crystal; case; theory; remark; thermochemical threshold energy at 0 K [eV]
the gas-phase dissociative electron attachment e⁻ + Pt(OH)2 → Pt(OH)⁻ + OH; -; CCSD(T)//ωB97X-D3(BJ); "not checked against measurements; a ground state's spin is unsure"; 1.50
gas-phase dissociative electron attachment e⁻ + triaz → (CH3)2CHNNNC(CH3)2 + H⁻; parent molecule: the neutral radical of the 1,3-diisopropyltriazenido ligand; PBE0-D3(BJ)//ωB97X-D3(BJ); not checked against measurements; 1.06
gas-phase dissociative ionization e⁻ + GaMeCl → GaCl + CH3⁺ + 2 e⁻; -; r²SCAN-D4//ωB97X-D3(BJ); not checked against measurements; 11.02
the gas-phase dissociative ionization e⁻ + Si(NMe2)2(OEt) → Si(NMe2)(OEt)⁺ + NMe2 + 2 e⁻; -; PBE0-D3(BJ)//ωB97X-D3(BJ); not checked against measurements; 9.71
the gas-phase dissociative ionization e⁻ + Mo(PhEt) → Mo⁺ + PhEt + 2 e⁻; PhEt: ethylbenzene; PBE0-D3(BJ)//ωB97X-D3(BJ); not checked against measurements; 8.19
gas-phase dissociative electron attachment e⁻ + SiMe3(vinyl) → SiMe3⁻ + C2H3; -; B2GP-PLYP-D3(BJ)//ωB97X-D3(BJ); not checked against measurements; 3.49
gas-phase dissociative ionization e⁻ + SnMe3I → SnMe3⁺ + I + 2 e⁻; -; B2GP-PLYP-D3(BJ)//ωB97X-D3(BJ); not checked against measurements; 9.40
the gas-phase dissociative ionization e⁻ + SbOF2 → SbF2⁺ + O + 2 e⁻; -; CCSD(T)//ωB97X-D3(BJ); not checked against measurements; 11.76
electron-attachment-induced fragmentation of vapor-phase InH₃(PH₃) into InH₂(PH₃)⁻ and neutral H; -; PBE0-D3(BJ)//ωB97X-D3(BJ); not checked against measurements; 1.80
gas-phase dissociative ionization e⁻ + Mo(MeCp)(CO)(NO) → Mo(MeCp)(CO)⁺ + NO + 2 e⁻; -; B2GP-PLYP-D3(BJ)//ωB97X-D3(BJ); not checked against measurements; 10.26
electron-induced dipolar dissociation of gaseous GaH₂(NH₂) into GaH₂⁺ and NH₂⁻; -; B2GP-PLYP-D3(BJ)//ωB97X-D3(BJ); not checked against measurements; 10.30
gas-phase dissociative electron attachment e⁻ + Sb(OEt)3 → Sb(OEt)2⁻ + OEt; -; r²SCAN-D4//ωB97X-D3(BJ); "not checked against measurements; a structure keeps a stray imaginary mode"; 1.89
e + ZrO → Zr+ + O- + e (ion-pair production, gas phase); -; ωB97M-V//ωB97X-D3(BJ); "not checked against measurements; unsure, as CCSD(T) disagrees; a ground state's spin is unsure; spin-contaminated; an atom's spin-orbit lowering may be too small"; 12.69
the gas-phase ion-pair formation e⁻ + GeCl2(OEt) → GeCl(OEt)⁺ + Cl⁻ + e⁻; -; B2GP-PLYP-D3(BJ)//ωB97X-D3(BJ); not checked against measurements; 7.78
gas-phase dissociative ionization e⁻ + Ta(NtBu)(OH)2 → Ta(OH)2 + NtBu⁺ (rearranged) + 2 e⁻; -; r²SCAN-D4//ωB97X-D3(BJ); "not checked against measurements; a ground state's spin is unsure"; 11.63
dissociative ionization of gaseous Hf(NCO) by electron impact yielding Hf⁺ + NCO + 2 e⁻; -; ωB97M-V//ωB97X-D3(BJ); "not checked against measurements; spin-contaminated; an atom's spin-orbit lowering may be too small"; 11.69
the gas-phase dissociative electron attachment e⁻ + GaMe(NiPr2) → Ga(NiPr2) + CH3⁻; -; B2GP-PLYP-D3(BJ)//ωB97X-D3(BJ); not checked against measurements; 1.06
the gas-phase dissociative electron attachment e⁻ + SnMe(vinyl) → SnMe⁻ + C2H3; -; B2GP-PLYP-D3(BJ)//ωB97X-D3(BJ); not checked against measurements; 1.98
gas-phase dissociative ionization e⁻ + VO(OiPr)2 → V(OiPr)2 + O⁺ + 2 e⁻; -; PBE0-D3(BJ)//ωB97X-D3(BJ); not checked against measurements; 19.56
gas-phase dissociative electron attachment e⁻ + SnF(dmamp) → Sn(dmamp)⁻ (rearranged) + F; dmamp: 1-dimethylamino-2-methyl-2-propoxo; B2GP-PLYP-D3(BJ)//ωB97X-D3(BJ); not checked against measurements; 5.14
the gas-phase dissociative electron attachment e⁻ + SnH3(NHtBu) → SnH3 + NHtBu⁻; -; PBE0-D3(BJ)//ωB97X-D3(BJ); not checked against measurements; 2.14
gas-phase dissociative ionization e⁻ + GeH3(NHtBu) → GeH3⁺ + NHtBu + 2 e⁻; -; PBE0-D3(BJ)//ωB97X-D3(BJ); not checked against measurements; 11.18
gas-phase dissociative ionization e⁻ + Ru(EtCp)Me(CO) → Ru(EtCp)Me + CO⁺ + 2 e⁻; -; r²SCAN-D4//ωB97X-D3(BJ); not checked against measurements; 16.13
gas-phase dissociative electron attachment e⁻ + Si(OMe)3(OEt) → Si(OMe)2(OEt)⁻ + OCH3; -; B2GP-PLYP-D3(BJ)//ωB97X-D3(BJ); not checked against measurements; 4.01
the gas-phase ion-pair formation e⁻ + Se(CF3)Cl → Se(CF3)⁺ + Cl⁻ + e⁻; -; PBE0-D3(BJ)//ωB97X-D3(BJ); not checked against measurements; 8.99
gas-phase reaction e + CFClI₂ → CFI₂ + Cl⁺ + 2e; -; ωB97M-V//ωB97X-D3(BJ); -; 16.15
gas-phase electron–SeOF₃ collision process yielding the SeF₃⁺ fragment ion, a neutral O atom and 2 free electrons; -; PBE0-D3(BJ)//ωB97X-D3(BJ); not checked against measurements; 11.52
e + BO → B+ + O- + e (ion-pair production, gas phase); -; r²SCAN-D4//ωB97X-D3(BJ); not checked against measurements; 15.85
gas-phase dissociative electron attachment e⁻ + AlMe2(vinyl) → AlMe(vinyl)⁻ + CH3; -; PBE0-D3(BJ)//ωB97X-D3(BJ); not checked against measurements; 2.50
gas-phase dissociative ionization e⁻ + AlH2(NMe3) → AlH2 + NMe3⁺ + 2 e⁻; -; B2GP-PLYP-D3(BJ)//ωB97X-D3(BJ); not checked against measurements; 8.89
gas-phase ion-pair formation e⁻ + AlMe(SH) → AlMe⁺ + SH⁻ + e⁻; -; ωB97M-V//ωB97X-D3(BJ); not checked against measurements; 7.91
the gas-phase ion-pair formation e⁻ + RuCl3Br → RuCl2Br⁺ + Cl⁻ + e⁻; -; CCSD(T)//ωB97X-D3(BJ); "not checked against measurements; some of this molecule's thresholds have a large triples correction; a ground state's spin is unsure"; 8.24